Calculated properties

DFT-PBEsol gives Ni₂ScGe₃ [I4/mmm] a ρ of 6.89 g cm⁻³, an energy relative to the most stable decomposition products of 23 meV/atom and a D(EF) of 0.52 per eV per atom. DFT (r2SCAN) gives K2NiF4-type SnBa₂O₄ a ρ of 6.60 g cm⁻³, an energy relative to the most stable decomposition products of -30 meV/atom and a cohesive energy of 5.28 eV atom⁻¹. In the lab, SnBa2O4 (I4/mmm) shows a density of 6.4 g/cm³ (nanostructure, experimental, nanocrystalline powder, hydrostatic in toluene). DFT (r2SCAN) gives HfNbInC [P63mc] a ρ of 9.99 g cm⁻³, an energy relative to the most stable decomposition products of 2 meV/atom, a cohesive energy of 6.38 eV atom⁻¹ and a D(EF) of 0.28 per eV per atom. DFT (r2SCAN) predicts that LiSiB [P6₃mc] has a ρ of 2.45 g cm⁻³, an energy relative to the most stable decomposition products of 109 meV/atom and a cohesive energy of 4.24 eV atom⁻¹. r²SCAN+rVV10 predicts that Ga₄Pb₃O₁₂ [P1̄] has a ρ of 8.38 g cm⁻³, an energy relative to the most stable decomposition products of 94 meV/atom and a cohesive energy of 4.45 eV atom⁻¹. DFT (r2SCAN) gives SrZrO3 [Pnma] a ρ of 5.42 g cm⁻³, an energy relative to the most stable decomposition products of -38 meV/atom and a cohesive energy of 6.79 eV atom⁻¹. Experimentally, it has a density of 5.46 g/cm³ (orthorhombic-I perovskite, 298 K, theoretical density). r²SCAN+rVV10 predicts that Bi₂SnCs₂ [Ibam] has a ρ of 5.47 g cm⁻³, an energy relative to the most stable decomposition products of 12 meV/atom and a cohesive energy of 2.46 eV atom⁻¹. r²SCAN+rVV10 predicts that gamma-In₂Se₃ has a ρ of 5.36 g cm⁻³, an energy relative to the most stable decomposition products of -20 meV/atom and a cohesive energy of 3.35 eV atom⁻¹. Experimentally, In2Se3 (orthorhombic) has a density of 5.67 g/cm³. Experimentally, In2Se3 (phase not stated) has a cohesive energy of 3.05 eV per atom (heats of formation). r²SCAN+rVV10 predicts that Ca7Sb3N2 [I4/mmm] has a ρ of 3.81 g cm⁻³, an energy relative to the most stable decomposition products of 29 meV/atom, a cohesive energy of 4.05 eV atom⁻¹ and a D(EF) of 0.27 per eV per atom. DFT (r2SCAN) gives MgO [Pm3̄m] a ρ of 3.71 g cm⁻³, an energy relative to the most stable decomposition products of 810 meV/atom and a cohesive energy of 4.44 eV atom⁻¹. As measured, MgO (Fm-3m) has a cohesive energy of 239 kcal/mol, or 5.18 eV per atom (six-coordinate structure). As measured, MgO (periclase, cubic, Fm-3m) has a density of 3.6 g/cm³. DFT (r2SCAN) predicts that PbSb2O6 [P-31m] has a ρ of 6.85 g cm⁻³, an energy relative to the most stable decomposition products of -82 meV/atom and a cohesive energy of 4.32 eV atom⁻¹. DFT (r2SCAN) gives Ni₄Bi₃LaO₁₂ [P1] a ρ of 8.77 g cm⁻³, an energy relative to the most stable decomposition products of 30 meV/atom and a cohesive energy of 4.65 eV atom⁻¹.